Computed values

- clean W(110), reaction Mo(cht)(CO)3 → Mo(cht)(CO)3* (between the inhibitors; Mo(cht)(CO)3 = tricarbonyl(cycloheptatriene)molybdenum) at a full inhibitor layer of 3-hexyne (bound by hexyne → C6H9* + ½ H2; 3.4 per nm²), less one molecule per cell,, 1.48 nm² surface unit cell, gas-phase pressure of 10 Pa: transition-state theory on optB88-vdW//r2SCAN+rVV10 (remark: not checked against measurements; from a constrained structure, not a true saddle; the top may be a constrained point on the way into the layer; with estimated vibrations) base-10 logarithm of the per-site net rate in s⁻¹ at 150 °C, assuming no competing reactions 0.8, base-10 logarithm of the per-site net rate in s⁻¹ at 250 °C, assuming no competing reactions -0.2, base-10 logarithm of the per-site net rate in s⁻¹ at 350 °C, assuming no competing reactions -0.8
- clean Ru(0001), reaction C2H5S* + H2O → C2H6S + OH* at a full inhibitor layer of diethyl sulfide (bound by Et2S → C2H5S* + C2H5*; 2.5 per nm²), 1.57 nm² surface unit cell, gas-phase pressure of 10 Pa: transition-state theory on r2SCAN+rVV10 (remark: this method missed its lab check on layers' densities and losses; the loss may only thin the layer; the reference surface relaxed to a lower form) base-10 logarithm of the per-site net rate in s⁻¹ at 150 °C, assuming no competing reactions -15.7, base-10 logarithm of the per-site net rate in s⁻¹ at 250 °C, assuming no competing reactions -11.6, base-10 logarithm of the per-site net rate in s⁻¹ at 350 °C, assuming no competing reactions -8.8, base-10 logarithm of the per-site net rate in s⁻¹ at 450 °C, assuming no competing reactions -6.8
- OH-terminated amorphous HfO$_{2}$ (6.7 OH nm⁻²), reaction O-[C4H12NSi]* + Hf(NO3)4 → O-Hf(NO3)3* + [C4H12NSi]NO3 at a full inhibitor layer of bis(dimethylamino)dimethylsilane (bound by SiMe2(NMe2)2 + H* → SiC4H12N* + C2H7N; 1.7 per nm²), 1.19 nm² surface unit cell, gas-phase pressure of 10 Pa: transition-state theory on r2SCAN+rVV10 (remark: not checked against measurements; an unconfirmed saddle; one patch of a glass that a learned potential made; with estimated vibrations) base-10 logarithm of the per-site net rate in s⁻¹ at 150 °C, assuming no competing reactions -20.1, base-10 logarithm of the per-site net rate in s⁻¹ at 250 °C, assuming no competing reactions -17.0, base-10 logarithm of the per-site net rate in s⁻¹ at 350 °C, assuming no competing reactions -14.9
- methylated amorphous SiO2 (a model of SiOCH), with 2.8 Si-CH3 and 1.4 OH per nm², carrying the product of Mo(CO)6 → Mo(CO)5* + CO, reaction Mo(CO)5* + H2 → Mo(CO)5(H2) (which leaves the surface), 1.45 nm² surface unit cell, gas-phase pressure of 10 Pa: transition-state theory on r2SCAN+rVV10 (remark: not checked against measurements; one patch of a glass that a learned potential made; the slab may have a lower form) base-10 logarithm of the per-site net rate in s⁻¹ at 150 °C, assuming no competing reactions -1.3, base-10 logarithm of the per-site net rate in s⁻¹ at 250 °C, assuming no competing reactions -0.3, base-10 logarithm of the per-site net rate in s⁻¹ at 350 °C, assuming no competing reactions 0.5, base-10 logarithm of the per-site net rate in s⁻¹ at 450 °C, assuming no competing reactions 1.0